DFT results

As1 Zn1 (P-1, no. 2) by mBEEF → density of states N(E) averaged over approximately E_F ± 0.2 eV 0.044 states/eV per atom